Computed values

PBEsol + Boltzmann transport with a constant mean free path predicts that Mg2Sr Laves phase (r²SCAN geometry) (remark: not checked against measurements) has a three-axis-averaged transverse orbital Δρ/ρ(0) at Bℓ = 100 T nm (ℓ the mean free path) of 5.9 %, a three-axis-averaged transverse orbital Δρ/ρ(0) at Bℓ = 1000 T nm (ℓ the mean free path) of 110 %, a three-axis-averaged longitudinal orbital magnetoresistance at Bλ = 100 T·nm of 2.3 % and a three-axis-averaged longitudinal orbital magnetoresistance at Bλ = 1000 T·nm of 27 %. rev-vdW-DF2 predicts that SiCl3OC(CH3)(CHC(CH3)(O))_ads → acac_ads + SiCl3_ads on IrSi(011) (Si termination, b < a < c) (acac: acetylacetonate) (remark: this method missed its lab check; a lower, chelated state may have been missed) has an intrinsic activation energy of the surface step, from the adsorbed reactant of 1.74 eV.